First-principles data

gas-phase dissociative ionization e⁻ + Te(NMe2)(OH) → Te(OH) + NMe2⁺ + 2 e⁻ | CCSD(T)//ωB97X-D3(BJ) (remark: not checked against measurements; a ground state's spin is unsure; the ion is taken intact, though it has a lower isomer) | minimum energy thermochemically required for the reaction at 0 K 10.99 eV
thermal ALD of RuAl on Al-terminated RuAl(100) using RuF5, AlCl3 and H2 in sequence, doses: 10 Pa for 2 s then 100 Pa for 10 s then 100 Pa for 10 s, with 5 s purges | a mean-field microkinetic model on rev-vdW-DF2 (worse than guessing on published processes) (remark: this model missed its lab check; saturation is unsure, as dense layers rebuild the surface; no growth of RuAl, with solid AlF3 favoured; that may be false, as this functional puts deposition too far uphill; not yet steady) | net Al GPC at 300 °C -0.043 atoms/nm² | net Ru GPC at 300 °C 0.00 atoms/nm²
β-Si3N4, complex formed by a Si-site vacancy and an O interstitial defect (V_Si–O_i), charge +3, spin 1/2, about C1 symmetry, nucleus: N with 1 N at 1.35 Å and 2 Si at 1.79 to 1.89 Å, 1.35 Å from the atom with the most spin | r2SCAN on HSE06 geometries (remark: in a test radical the isotropic part was over 25% off the all-electron value) | isotropic hyperfine parameter A_iso of ¹⁴N 12.7 MHz | ¹⁴N anisotropic hyperfine constant b (A∥ = a + 2b) 13.3 MHz
amorphous ZrO2, reaction Zr-O + H2 → Zr-H + H-O of one molecule with one Zr-O bond, at the bond with the lowest transition state found | rev-vdW-DF2 on r2SCAN+rVV10 geometries (remark: barely checked against measurements; a learned potential made the glass; probably about 0.2 eV too low, to judge by coupled cluster on molecules; the search is unsure in glasses with a metal; the attacked bond doesn't fully break; a higher saddle may lie on the way) | Ea (from the molecule's lowest state next to the bond) 0.37 eV
SeF2 + F⁻ channel of DEA to gaseous SeF3 | r2SCAN-D4//ωB97X-D3(BJ) (remark: not checked against measurements) | minimum energy thermochemically required for the reaction at 0 K -0.28 eV
gas-phase reaction Mo(OMe)6 + H2O → Mo(OH)(OMe)5 + MeOH | ωB97M(2)//PBE0-D3(BJ) (remark: not checked against measurements) | reaction enthalpy at 298 K 17.8 kJ/mol
non-crystalline In–Ga–Zn oxide with [In]:[Ga]:[Zn] = 4:1:1, In atom (bonded to 5 O; 3.86 Å from the defect) at interstitial H (charge -1; as H on metal; nearest metals In at 1.9 Å, Zn at 2.0 Å, In at 2.0 Å, Ga at 3.2 Å and In at 3.5 Å) | r2SCAN meta-GGA (remark: not checked against measurements; a learned potential made the glass; usually not the lowest form at this charge; without the cell's charged background, about 0.2 eV higher per unit of positive charge; with the core hole its sign may differ) | In 1s binding energy shift in the initial-state approximation, relative to the In mean in the pristine film -0.11 eV | change in the atom's initial-state In 1s binding energy on introducing the defect -0.21 eV
Sn(OMe)4 adsorbed on hydroxylated α-Al2O3(0001), with 15.3 bridging OH per nm², associative (non-dissociative) adsorption at 0.73 nm⁻² | r2SCAN+rVV10 (remark: not checked against measurements) | Ead (negative values indicate attraction to the surface) -2.08 eV